SSe2TeZn4 (Ama2, no. 40) was studied in DFT (PBEsol), where its hole mass (harmonic mean over directions) equals 0.218 m_e.
Ba2O6SnZr (Fm-3m, no. 225) was studied in DFT (PBEsol), where its mean electron mass equals 0.46 electron masses.
Within DFT (PBEsol), BaCaC2O6 (R-3m) is found to have an elastic Debye temperature of 335.8 K.
Within rSCAN, B2 CuY is found to have a density of states within about 0.2 eV of the Fermi level of 0.556 states/eV per atom and a mean Fermi velocity of 6.242 10⁵ m/s.